compound & case & method & remark & upper-bound log10 k(p→∞) at 200 °C, with k in s⁻¹ & upper-bound log10 k(p→∞) at 300 °C, with k in s⁻¹ & upper-bound log10 k(p→∞) at 400 °C, with k in s⁻¹ \\
\hline
gas-phase reaction TiCpH3 → TiCpH2 + H & - & a collision-limit estimate on PBE0-D3(BJ) & not checked against measurements & -6.8 & -2.5 & 0.6 \\
gas-phase reaction Sn(iPr)(NMe2)3 → Sn(iPr)(NMe2)2 + NMe2 & - & a collision-limit estimate on PBE0-D3(BJ) & not checked against measurements & -4.6 & -0.2 & 2.9 \\
the gas-phase reaction V(NtBu)Et3 → V(NtBu)Et2 + Et & - & a collision-limit estimate on CCSD(T)//PBE0-D3(BJ) & not checked against measurements & -5.4 & -1.0 & 2.0 \\
gas-phase reaction InMe2(dmp) → InMe(dmp) + Me & dmp: 3-dimethylaminopropyl & a collision-limit estimate on r2SCAN-D4//PBE0-D3(BJ) & not checked against measurements & -9.1 & -4.3 & -1.0 \\
gas-phase reaction GeH3Cl → GeH2Cl + H & - & a collision-limit estimate on ωB97M(2)//PBE0-D3(BJ) & not checked against measurements & -21.4 & -14.7 & -9.9 \\
the gas-phase reaction Mg(tBu)Cl → MgCl + tBu & - & a collision-limit estimate on r2SCAN-D4//PBE0-D3(BJ) & not checked against measurements & 0.6 & 3.8 & 6.1 \\
the gas-phase reaction CH3Cl → CH3 + Cl & - & a collision-limit estimate on ωB97M-V//PBE0-D3(BJ) & not checked against measurements & -22.3 & -15.5 & -10.6 \\
gas-phase reaction ZnMe(OMe) → ZnMe + OMe & - & a collision-limit estimate on r2SCAN-D4//PBE0-D3(BJ) & not checked against measurements & -20.1 & -13.5 & -8.9 \\
the gas-phase reaction [La(OiPr)3]2 → 2 La(OiPr)3 & - & a collision-limit estimate on PBE0-D3(BJ) & not checked against measurements & -2.3 & 2.0 & 5.0 \\
the gas-phase reaction VEt4 → VEt3 + Et & - & a collision-limit estimate on r2SCAN-D4//PBE0-D3(BJ) & not checked against measurements & -1.3 & 2.4 & 5.0 \\
gas-phase reaction In(Me-amd)3 → In(Me-amd)2 + Me-amd & Me-amd: N,N'-dimethylacetamidinato & a collision-limit estimate on r2SCAN-D4//PBE0-D3(BJ) & not checked against measurements & -12.8 & -7.0 & -2.9 \\
gas-phase reaction TiPhCl3 → TiCl3 + Ph & - & a collision-limit estimate on ωB97M-V//PBE0-D3(BJ) & not checked against measurements; unsure, as CCSD(T) disagrees & -7.9 & -3.2 & 0.0 \\
the gas-phase reaction In(iPr-amd)3 → In(iPr-amd)2 + iPr-amd & iPr-amd: N,N'-diisopropylacetamidinato & a collision-limit estimate on PBE0-D3(BJ) & not checked against measurements & -14.3 & -7.9 & -3.5 \\
the gas-phase reaction Zr(CF3)(NMe2)3 → Zr(CF3)(NMe2)2 + NMe2 & - & a collision-limit estimate on PBE0-D3(BJ) & not checked against measurements; a species has a lower, rearranged form & -20.3 & -13.2 & -8.3 \\
gas-phase reaction AsMe2(CF3) → AsMe2 + CF3 & - & a collision-limit estimate on r2SCAN-D4//PBE0-D3(BJ) & not checked against measurements & -9.6 & -4.6 & -1.1 \\
the gas-phase reaction TiF4(NH2Me) → TiF4 + MeNH2 & - & a collision-limit estimate on ωB97M-V//PBE0-D3(BJ) & not checked against measurements & 8.1 & 9.8 & 10.9 \\